Task: estimate the GGA-PBE result for ordered Si0.5Ge0.5 [P1, #1] (at 5 GPa).
Answer: lattice parameter a 5.660 Å, lattice constant b 5.827 Å, c 5.827 Å, calculated density 4.489 g/cm³, mean nearest-neighbor separation 2.374 Å and shortest Ge nearest-neighbour distance 2.402 Å

Q: What does GGA-PBEsol give for Pb2TiNbO6 [P4/mmm] (at 2.5 GPa)?
A: The calculated E_gap is 0.00 eV.

Task: estimate the GGA-PBE result for La2YAlO6 [P4/mmm].
Answer: conduction-band effective mass 0.82 m₀

Q: What does PET-OMat-S (machine-learned potential) give for ScFe6Ge6 [P6/mmm, #191] (+1.5% shear strain between [1-100] and [11-20])?
A: The energy relative to the unstrained structure is 0.646 meV/atom and the τ is 1.026 GPa.

Task: estimate the GGA-PBEsol result for NbP [I41md, #109] (+1.5% biaxial strain in the (110) plane, other dimensions held).
Answer: mean nearest-neighbor separation 2.531 Å, shortest P nearest-neighbour distance 2.531 Å and maximum distance from P to its first-shell neighbors 2.564 Å

Q: What does MEAM (force field) give for Co5Cu [P-3m1, #164] (+1.6% biaxial strain in the (0001) plane)?
A: The energy relative to the unstrained structure is 5.877 meV/atom and the half-trace of the in-plane stress tensor (compression negative) is 5.071 GPa.

Q: What does GGA-PBE give for Mg2CuO3 [Immm, #71] (+1.6% uniaxial strain along [010], other dimensions held)?
A: The net spin moment is 0.17 μB/atom.

Task: estimate the PBE+D3(BJ) result for 1T-TiSe2 [P-3m1, #164].
Answer: N(E) within ~0.2 eV of E_F 0.312 states/eV per atom and avg. Fermi velocity v_F 4.180 10⁵ m/s

Q: What does MACE-MPA-0 (machine-learned potential) give for CoAgAl2 [P4/mmm] (-1% uniaxial strain along [001])?
A: The average volume per atom is 13.8 Å³/atom.

Q: What does GFN1-xTB (tight binding) give for WMoS3Se [P3m1] (-0.5% biaxial strain in the (0001) plane)?
A: The energy relative to the unstrained structure is 0.575 meV/atom and the half-trace of the in-plane stress tensor (compression negative) is -1.018 GPa.

Task: estimate the SevenNet-0 (machine-learned potential) result for Ni8In3Bi [P-6m2, #187] (remark: without LO-TO splitting).
Answer: ω_max(Γ) 207 cm-1

Q: What does PET-MAD-S 1.6 (machine-learned potential) give for PbCd2SSe2 [P-3m1, #164] (+2.4% biaxial strain in the (0001) plane)?
A: The energy relative to the unstrained structure is 8.140 meV/atom and the half-trace of the in-plane stress tensor (compression negative) is 2.237 GPa.